Computed values

With r2SCAN+rVV10//rev-vdW-DF2, we obtain for the reaction Ni(CH3CH(CH2)NC(CH3)NCH(CH3)CH3)* → Ni* + CH3CH(CH2)NC(CH3)NCH(CH3)CH3* on Ni/Si-terminated NiSi(010) (axes b < a < c) (remark: this method puts whole depositions too far uphill) a reaction energy relative to isolated adsorbed species, without coadsorbate interactions of 0.02 eV.
Calculations on the step from cyclo[CCHCHCHCHCH]* and O* (initial state) to cyclo[CCCHCHCHCH]* and OH* (final state) on the Rh(100) facet with RPBE//rev-vdW-DF2 (remark: not checked against measurements) yield a reaction energy relative to isolated adsorbed species, without coadsorbate interactions of -0.35 eV.
Calculations on cyclo[CCH2CH2CCHCH2CHCH]_ads → cyclo[CCCH2CH2CCHCH2CH]_ads + H_ads at the iridium (100) surface with r2SCAN+rVV10//rev-vdW-DF2 (remark: not checked against measurements) yield a reaction energy relative to isolated adsorbed species, without coadsorbate interactions of -0.45 eV.
Calculations on Ni(CH2CHCH2)* + H* → Ni* + CH3CHCH2* on Ni2Al3 (10-11), Al-terminated surface with optB88-vdW//rev-vdW-DF2 (remark: this method puts whole depositions too far uphill) yield a reaction energy relative to isolated adsorbed species, without coadsorbate interactions of 0.09 eV.
With rev-vdW-DF2, we obtain for the reaction H2* → 2 H* on Al/Rh-terminated RhAl(110) precovered with 15.8 Al per nm² (1.01 nm² of surface per periodic cell) (remark: not checked against measurements; the surface itself rearranges) a reaction energy relative to isolated adsorbed species, without coadsorbate interactions of -0.20 eV.
Calculations on the reaction CH3OH* → CH3O* + H* on Ru(0001) precovered with 5.9 Cl per nm² (1.02 nm² cell) with optB88-vdW//rev-vdW-DF2 (remark: not checked against measurements) yield a reaction energy relative to isolated adsorbed species, without coadsorbate interactions of 0.09 eV.
Calculations on the cleavage of CH3CCHNCH3* into CH3NCHCCH2* and H* on the Al/Cu-terminated (101) surface of θ-phase CuAl2 with RPBE//rev-vdW-DF2 (remark: not checked against measurements; the surface itself rearranges) yield a reaction energy relative to isolated adsorbed species, without coadsorbate interactions of 0.22 eV.
Calculations on the reaction SiCl* → Cl* + Si* on Ru/Si-terminated CsCl-type RuSi(110) precovered with 6.2 P per nm² (0.97 nm² of surface per periodic cell) with rev-vdW-DF2 (remark: not checked against measurements; the surface itself rearranges) yield a reaction energy relative to isolated adsorbed species, without coadsorbate interactions of 0.67 eV.
With r2SCAN on r2SCAN+rVV10 geometries, we obtain for the reaction Ge-Se + HF → Ge-F + H-Se of one molecule with one Ge-Se bond in GeSe2 glass (average of 3 typical bonds) (remark: the same calculation in r2SCAN+rVV10 missed its lab check on reaction energies; a learned potential made the glass; at some sites it includes a lasting rearrangement of the glass) a reaction energy ΔE referenced to the isolated molecule and the bare glass, negative if favorable of 0.41 eV.
With HSE06-D3(BJ)//r2SCAN+rVV10, we obtain for the etch step (*Sb)2GaF → the surface without it + GaF(g) (GaF leaving; once the site has reacted with 1 HF) on bare GaSb(110) (1.58 nm² cell) (remark: not checked against measurements; it's only for a move to another site) an E_rxn to the adsorbed product state of 0.58 eV.
With rev-vdW-DF2//r2SCAN+rVV10, we obtain for the etch step (*O)SiF3 + HF(g) + NH3(g) → *OH + NH3(g) + SiF4(g) (HF breaking the last Si-O back bond, with NH3 as the proton's relay; once the site has reacted with 2 HF) on α-cristobalite SiO2(101) slab terminated with F at an areal density of 4.9 nm⁻² (computational cell spanning 1.63 nm² in the surface plane) (remark: not checked against measurements) a ΣE(isolated products) − ΣE(isolated reactants) of -0.19 eV, a ΔE (separated reactants → adsorbed products) of -1.30 eV and an E(both gaseous products desorbed) − E(both adsorbed) of 1.11 eV.
Calculations on H abstraction from N2H4* to give NH2NH* and H* on Mo(321) bearing 1.2 PhEt per nm² (1.67 nm² cell, PhEt: ethylbenzene) with optB88-vdW//rev-vdW-DF2 (remark: not checked against measurements) yield a reaction energy relative to isolated adsorbed species, without coadsorbate interactions of -1.20 eV.
Calculations on the reaction Al(C2H5)(EtCp)* → Al(C2H5)* + (EtCp)* on Al-terminated NiAl(100) with optB88-vdW//rev-vdW-DF2 (remark: this method puts whole depositions too far uphill; an adsorbate's ring lies on the surface, and has nearly left its metal) yield a reaction energy relative to isolated adsorbed species, without coadsorbate interactions of -1.17 eV.
Calculations on the etch step (*Ge)GeF3 + F2(g) → *GeF + GeF4(g) (F2 breaking the last Ge-Ge back bond; once the site has reacted with 2 F2) on (2×1)-reconstructed Ge(100) surface with each dimer atom capped by a single F (computational cell spanning 1.28 nm² in the surface plane) with rev-vdW-DF2//r2SCAN+rVV10 (remark: not checked against measurements; may include the relief of strain in an etched pit) yield a ΣE(isolated products) − ΣE(isolated reactants) of -5.11 eV.
With r2SCAN+rVV10, we obtain for the reaction B-C + CH3OH → B-OCH3 + H-C of one molecule with one B-C bond in amorphous SiBCN containing 8 atomic percent hydrogen (modeled as Si28B24N54C8H10) (at one representative 1.55 Å B–C bond, attacked B coordinated by 2 N and 1 C, leaving C by 2 B and 2 Si at 99°, 111° and 118° to that bond) (remark: this method missed its lab check on reaction energies; the glass is a bond-switching model; this glass's gap and easiest reactions may be those of defects) a reaction energy ΔE referenced to the isolated molecule and the bare glass, negative if favorable of -0.08 eV.
Calculations on the ZrCl3* → ZrCl2* + Cl* step on Al-terminated D0₂₃-ZrAl3(110) with rev-vdW-DF2 (remark: this method puts whole depositions too far uphill) yield a reaction energy relative to isolated adsorbed species, without coadsorbate interactions of -0.16 eV.